[r²SCAN] ThUC₂ (thorium uranium carbide) in I4₁/amd, no. 141: bulk modulus = 141 GPa
[PBE] Li2NiMn3O8 in R-3m: heat of formation = -1.7 eV atom⁻¹
[HSE06] CsSb2F7 in C2/c: calculated lowest direct bandgap = 5.70 eV
[HSE06] rubidium sesquioxide (Rb₄(O₂)₃) in R3c, no. 161: calculated energy band gap = 0.0 eV
[r²SCAN] YCo₄Al intermetallic in P6₂22, no. 180: heat of formation = -0.2 eV atom⁻¹
[HSE06] RbBiO₂ (rubidium bismuth oxide) in C2/c, no. 15: cell volume per atom = 22 Å³/atom
[r²SCAN] CaTcO₄ (calcium technetium oxide) in I4₁/a, no. 88: crystallographic density Dx = 4.32 g/cm3, cohesive energy of the solid = 5.54 eV atom⁻¹
[HSE06] Li₃Mn₂SnAs (lithium manganese tin arsenide) in P4mm, no. 99: calculated energy band gap = 0.3 eV